DFT results

r2SCAN+rVV10 with HSE06 band edges predicts that P42/mnm TaO2(100) on Cmc21 Rb2Se3(110) (remark: this method failed a lab check: a barrier's change between two metals on one substrate) has an n-type Schottky barrier of 0.909 eV and a p-type Schottky barrier of 0.635 eV.

r2SCAN+rVV10 with HSE06 band edges gives Na3As (10-10) (P63/mmc) covered by Fe3C (010) (Pnma) (remark: this method failed a lab check: a barrier's change between two metals on one substrate) an n-type Schottky barrier of -0.136 eV and a p-type Schottky barrier of 0.852 eV.

r2SCAN+rVV10 with HSE06 band edges predicts that Fddd TiSi2(111) on Cmc21 Si2N2O(010), fit 2 (remark: this method failed a lab check: a barrier's change between two metals on one substrate) has an n-type Schottky barrier of 4.01 eV and a p-type Schottky barrier of 2.64 eV.

r2SCAN+rVV10 with HSE06 band edges gives Rb2SnCl6 (111) (Fm-3m) covered by Pb (111) (Fm-3m) (remark: this method failed a lab check: a barrier's change between two metals on one substrate) an n-type Schottky barrier of 0.229 eV and a p-type Schottky barrier of 3.55 eV.